Simulation summary

With HSE06, we obtain for CaSr$_{3}$Zn$_{2}$ (No. 99) a theoretical E$_{gap}$ of 0.0 eV.